Calculated properties

MoReSe4, sheet
functional: GGA-PBE
E_vac − EF: 4.3 eV

vanadium disulfide, sheet, in the MoS2 lattice
functional: GGA-PBE
E_vac − EF: 5.9 eV

Ti2Sn2S7Se, sheet, +3.2% uniaxial strain along a shortest lattice vector, other dimensions held
functional: DFT-LDA
remark: doubtful
E_vac − EF: 6.3 eV

TiMo2S4Se2, sheet
functional: WC
remark: doubtful
E_vac − EF: 5.7 eV

VPBr, sheet, isotropic in-plane strain of +1%
functional: GGA-PBEsol
remark: doubtful
E_vac − EF: 4.2 eV

WNbS3Se, sheet, +1.5% uniaxial strain in its plane, at right angles to a shortest lattice vector
functional: GGA-PBE
remark: doubtful
E_vac − EF: 5.8 eV

SnMoS2Se2, sheet
functional: rSCAN
E_vac − EF: 5.8 eV

TiSSe, sheet, +1.2% uniaxial strain in its plane, at right angles to a shortest lattice vector
functional: GGA-PBEsol
E_vac − EF: 5.5 eV